| Compound | Space group | Case | Method | Remark | Result |
|---|---|---|---|---|---|
| amorphous SiO2 with 4.1 OH per nm² | - | reaction [C4H9O3P]H* + Hf(MeCp)2Me(OMe) → [C4H9O3P]Hf(MeCp)2(OMe)* + CH4 (Hf(MeCp)2Me(OMe) = methoxo(methyl)bis(methylcyclopentadienyl)hafnium) at a full inhibitor layer of butylphosphonic acid (bound by BuPO3H2 + OH* → PC4H10O3* + H2O; 3.4 per nm²), 1.45 nm² cell | r2SCAN+rVV10 | not checked against measurements; a spectator ligand has slipped on or left its metal; one patch of a glass that a learned potential made; the slab has a lower form | reaction energy to the adsorbed products, relative to the separated reactants -2.10 eV |
| gas-phase reaction HCl + Si(CH3)(OSiH3)3 → CH4 + SiCl(OSiH3)3 | - | second reactant: a molecular model of a methyl; surface modeled: a low-k organosilicate | r2SCAN-D4//ωB97X-D3(BJ) | not checked against measurements | enthalpy of reaction at 298 K -96.1 kJ mol⁻¹ |
| polar orthorhombic (Pca21) ZrO2 with Al on 6.25% of the cation sites, Gd on 6.25% of the cation sites and compensating vacancies on 3.12% of the O sites | - | stress-free, one quasi-random Zr28Al2Gd2O62 cell | DFT-PBEsol | not checked against measurements; a more distorted form of the stress-free polar phase is lower | lattice parameter a 5.270 Å; lattice constant b 5.065 Å; c lattice parameter 5.083 Å |
| gaseous SnCl3(OPh)⁻ | - | doublet, anion of: trichloro(phenoxo)tin | ωB97X-D3(BJ) | - | highest chlorine atomic spin population (Hirshfeld) 0.22; Hirshfeld spin population on the phenoxo ligand 0.03 |
| rock salt MgO | - | N at the O position, [defect] = 1×10²⁰ cm⁻³, q = -1, ignoring scattering from mobile carriers | r2SCAN + T-matrix and Boltzmann transport | this method missed its lab check on dopants that give free carriers; the defect's scattering is probably a little low | lattice contribution to thermal conductivity at 300 K including boundary scattering with Lb = 20 nm 18.6 W m-1 K-1; lattice contribution to thermal conductivity at 300 K including boundary scattering with Lb = 100 nm 30.9 W m-1 K-1; lattice contribution to thermal conductivity at 300 K including boundary scattering with Lb = 1000 nm 42.4 W m-1 K-1 |
| the gas-phase reaction HN(CH3)2 + SiCl(OSiH3)3 → HCl + Si(OSiH3)3(N(CH3)2) | - | second reactant: a molecular model of a chloride; surface modeled: silica | PBE0-D3(BJ)//ωB97X-D3(BJ) | not checked against measurements | enthalpy of reaction at 298 K 27.2 kJ mol⁻¹ |
| zinc blende GaP | F-43m | Zn at the Ga position adjacent to the H interstitial, defect charge 0, point group C3v | DFT-r2SCAN | - | d(H–P) at the defect (64-atom host supercell, 1 k-point) 1.408 Å; total magnetic moment (spin contribution) 0 μB |
| (010)-oriented YF3 surface | - | ligand transfer F* + BCl3 → Cl* + BFCl2, which hands Cl to a top Y atom (originally bonded to 8 F), 1.66 nm² supercell | transition-state theory on HSE06-D3(BJ)//r2SCAN+rVV10 | r2SCAN+rVV10 missed its lab check on barriers; a lower path may exist; the products lie above the transition state; the saddle may be that of another motion | log10 of the rate constant (s⁻¹) from the adsorbed state at 150 °C 9.6; log10 of the rate constant (s⁻¹) from the adsorbed state at 250 °C 10.1; log10 of the rate constant (s⁻¹) from the adsorbed state at 350 °C 10.5 |
| the gas-phase dissociation ZnEt(OMe) → ZnEt + OCH3 | - | - | r2SCAN-D4//ωB97X-D3(BJ) | not checked against measurements | bond dissociation energy at 0 K 3.44 eV |
| La7Ni16 | I-42m | after r2SCAN structural relaxation | LAK + Boltzmann transport with a constant mean free path | the same calculation in r2SCAN missed its lab check | nH(295 K) from the magnitude of the mean Hall coefficient 1.32 ×10²² cm⁻³; Hall mobility per nanometre of carrier mean free path (T = 295 K) 1.44 cm²/(V s) |
| interstitial H in the Si3N4/Si(001) interface region | - | 1.6 Å into the Si from interface 2, bonded to 2 Si at charge +1, bonded to 1 Si at charge -1 | DFT-HSE06 | one site in one model; this method missed its lab check | Fermi-contact term A_iso for Si-29, atom of highest spin density, q = 0 -302.3 MHz |
| gas-phase reaction Nb(OiPr)5 → Nb(OiPr)4 + OiPr | - | - | PBE0-D3(BJ) | not checked against measurements | BDE at 298 K 368.4 kJ mol⁻¹; reaction entropy at 298 K and 1 bar 210 J/(mol K) |
| clean GaN(10-10) slab | - | surface N atom (bonded to H and 3 Ga; level with the adsorbate-free surface's top heavy atom) beside reacted acetylacetone (enol) (split into C5H7O2 (on Ga) and H (on N)), surface coverage 1.01 nm⁻² | r2SCAN ΔSCF on r2SCAN+rVV10 geometries | its lab check passed, but had no case like this; other products may be lower | N 1s BE (vs. E_vac of the adsorbate-free surface, one-point calibration to experiment) 402.84 eV; N 1s binding energy shift relative to the substrate peak 1.05 eV; initial-state contribution to the N 1s core-level shift relative to the substrate peak 0.31 eV; core-hole screening contribution to the N 1s BE shift relative to the substrate signal 0.74 eV |
| an isolated pair of neutral Tc and Au atoms | - | lowest electronic state found, spin-unrestricted | scalar-relativistic CCSD(T) | unlike r2SCAN's | net unpaired electron count at an internuclear distance of 1.5 Å 2 |
| CaPtSn | Pnma | r2SCAN structure, axes b < a < c | r2SCAN + Boltzmann transport with a constant mean free path | not checked against measurements | transverse Lorentz-force magnetoresistance Δρ/ρ (mean over three axes, B × MFP = 100 T nm) 1.9 %; transverse Lorentz-force magnetoresistance Δρ/ρ (mean over three axes, B × MFP = 1000 T nm) 39 %; orbital Δρ/ρ (B ∥ I, three-axis average, Bℓ = 100 T nm) 0.96 %; orbital Δρ/ρ (B ∥ I, three-axis average, Bℓ = 1000 T nm) 16 % |
| the gas-phase dissociative ionization e⁻ + BMeEt → BMe⁺ + C2H5 + 2 e⁻ | - | - | PBE0-D3(BJ)//ωB97X-D3(BJ) | not checked against measurements | 0 K thermochemical limit for the reaction 11.80 eV |